Calculated properties

rev-vdW-DF2 run on SiCl₄* ⟶ SiCl₃* + Cl* at the Si-terminated (011) facet of RhSi (MnP structure type, lattice constants b < a < c) finished: Cl-Si bond length in the transition state (breaking bond) = 2.15 Å, ν_imag of the transition state (magnitude, slab frozen) = 123 cm^-1, net charge on the adsorbate at the saddle point (Bader partitioning) = -0.29 e, ZPE correction to the forward barrier = -0.03 eV
rev-vdW-DF2 run on Cl loss from cyclic CH(SiCl₂)CHCHCHCH* to cyclic CH(SiCl)CHCHCHCH* and adsorbed Cl on Si-terminated Mo₃Si(110) finished: Cl-Si bond length in the transition state (breaking bond) = 3.81 Å, ν_imag of the transition state (magnitude, slab frozen) = 31 cm^-1, net charge on the adsorbate at the saddle point (Bader partitioning) = -1.91 e, ZPE correction to the forward barrier = -0.02 eV
rev-vdW-DF2 run on elementary step SiBrCl₂* + * → SiBrCl* + Cl* on C54-TiSi₂(111) with Si termination finished: Cl-Si bond length in the transition state (breaking bond) = 2.85 Å, ν_imag of the transition state (magnitude, slab frozen) = 55 cm^-1, net charge on the adsorbate at the saddle point (Bader partitioning) = -0.83 e, ZPE correction to the forward barrier = -0.01 eV